Formula & Space group & Functional & Fermi-level DOS projected onto Sr 4d orbitals (per eV per Sr atom) & Fermi-level DOS projected onto Pd 4d orbitals (per eV per Pd atom) & Fermi-level DOS projected onto Ga 4s orbitals (per eV per Ga atom) & Fermi-level DOS projected onto Ga 4p orbitals (per eV per Ga atom) \\
\hline
hexagonal SrPd$_4$Ga$_6$ & P-6m2, No. 187 & r2SCAN & 0.28 & 0.20 & 0.078 & 0.26 \\